{"compound": "reaction Hf(NH3)CpCl2* → Hf(NH3)CpCl* + Cl* on HfN(100)", "method": "non-spin-polarized r²SCAN+rVV10//rev-vdW-DF2", "remark": "the same calculation in rev-vdW-DF2 missed its lab check; these minima needn't be the lowest", "forward barrier from the local minimum just before the transition state [eV]": 0.240, "reverse barrier from the local minimum just after the transition state [eV]": 0.488}